- atomistic model 2 of SiO2 on the (001) surface of silicon, Si atom (bonded to 1 O at 1.61 Å, 1 Cl at 2.26 Å and 2 Si at 2.39 to 2.40 Å; bonded to the added Cl; 1.5 Å into the Si from the interface) at a regular Si-Si bond with added Cl (charge +1; 1.5 Å into the Si from the interface) in a stack: PBEsol ΔSCF on HSE06 geometries (remark: atoms' shifts narrowly missed their lab check; one small model of the interface; the named bond stays whole, and another breaks; the frozen core made Si's shifts 12% too large in test molecules) change in the same atom's Si 2p binding energy on introducing the defect 0.63 eV, initial-state Si 2p binding energy shift relative to the same atom in the defect-free structure 0.89 eV, final-state (screening) contribution to the Si 2p binding energy shift relative to the same atom in the defect-free structure -0.26 eV